Simulation summary

DFT-LDA predicts that a neutral O vacancy (next to 1 Ga and 2 Sc) in ScGa2AlO6 in Cm (30-atom cell, from the pure elements) (remark: doubtful: it includes the strain energy of another functional's geometry) has an energy of formation of 5.34 eV.

DFT (PBEsol) gives TaV2Mn3Sn2 in Amm2 a cell volume per atom of 14.6 Å^3/atom.

r2SCAN meta-GGA predicts that the neutral V_{Cd} defect (11-fold site) in γ-brass Au₅Cd₈ (26-atom supercell) (remark: doubtful) has a near-Fermi-level density of states (DOS, window half-width ≈ 0.4 eV) of 0.289 states/eV per atom.

DFT (PBEsol) gives the neutral V_{P} defect in In₂NP in R3m, #160 (vs. pure elements, 28 atoms/cell) an energy of formation of 0.30 eV.